Computed values

Compound & Symmetry & System & Functional & Result \\
\hline
calcium lanthanum hydride (Ca3LaH9) & Cm & - & DD-r²SCANH with spin-orbit coupling & calculated VBM–CBM gap 2.30 eV \\
cesium chromium oxide (Cs2CrO4) & P-3m1 & - & r²SCAN+U & magnetization M 0.00 μB/atom \\
gallium tantalum oxide (GaTaO4) & I41md & (100) slab & r²SCAN & r2SCAN energy change on adsorption of CH4 without dissociation -0.28 eV \\
MnP-type PdSn & - & slab: large & RPBE & ΔE_C (RPBE) 4.14 eV; adsorption energy of CH3 calculated with the RPBE functional 0.70 eV; C adsorption energy minus CH3 adsorption energy (RPBE) 3.45 eV \\